First-principles data

HSEsol predicts that InAlSb2 [P-4m2] has a high-frequency dielectric constant ε_∞ of 11.42, a frequency of the lowest-lying optic mode at the zone centre of 55 cm⁻¹ and a maximum phonon frequency ω_max at Γ (with NAC) of 329 cm⁻¹.
r2SCAN gives betaII-Li2FeSiO4(120) a surface energy σ of 0.66 J/m^2.
r2SCANh gives BaRe2O8·H2O [P-1] a high-frequency dielectric constant ε_∞ of 2.74, a frequency of the lowest-lying optic mode at the zone centre of 20 cm⁻¹ and a maximum phonon frequency ω_max at Γ (with NAC) of 3701 cm⁻¹.
a fit to the RPA's screening (on r2SCAN's bands) predicts that orthorhombic perovskite NdScO3 has a range-separation parameter of 1.42 Å⁻¹.
r2SCAN+DMFT at 600 K with no U on the anions and a fixed double counting, paramagnetic, with an assumed rate for phonons gives antiperovskite Mn3CuN (double counting: fixed, bands: r2scan, kelvin: 600) a paramagnetic-state electrical resistivity at 600 K from dynamical mean-field theory of 215 uOhm cm and a S(600 K) from paramagnetic DMFT of -1 μV/K.
Meep, on r2SCAN predicts that Hg3Pb4 [Cm] has a wire-grid polarizer extinction ratio at 365 nm of 25.4 dB and an optical transmission through the wire-grid polarizer (WGP) at 365 nm of 75 %.
r2SCAN gives HfNiSi(210) [Pnma] (ISPIN = 1) an E_vac − E_F of 4.36 eV.
r2SCAN gives Ir7Zn5B3 [Pmma] a K_0 of 241 GPa.
r2SCAN+rVV10 predicts that InSbS4 [P2/m] has a cell volume per atom of 23.0 A^3/atom.
r2SCAN predicts that RbBaMn4As4 [P4/mmm] has a theoretical density of 5.13 g/cm^3, a ΔE vs. competing phases of 6 meV atom⁻¹, a cohesive energy of 3.52 eV per atom and a density of states at the Fermi energy of 0.50 per eV per atom.
Meep, on r2SCAN+rVV10 with the gap of HSE06 predicts that LiSr2ReO6 [I4/m] has a flat-lens zone efficiency at λ = 532 nm of 50.5 %.
r2SCAN gives chalcopyrite-type NaPN2 a theoretical density of 3.17 g/cm^3, a ΔE vs. competing phases of -210 meV atom⁻¹ and a cohesive energy of 4.31 eV per atom.
r2SCAN+rVV10 predicts that K2MgTe2 [Ibam] has a theoretical density of 3.22 g/cm^3, a ΔE vs. competing phases of -24 meV atom⁻¹ and a cohesive energy of 2.97 eV per atom.
r2SCAN+rVV10 predicts that Pm4HgS2(023) [Cmcm] has an E_vac − E_F of 2.95 eV.
HSE06 gives TeOF2 [P21] a calculated band gap E_g of 5.69 eV.
r2SCAN+U gives Y2VO5 [C2/c] a theoretical density of 4.57 g/cm^3 and a ΔE vs. competing phases of 68 meV atom⁻¹.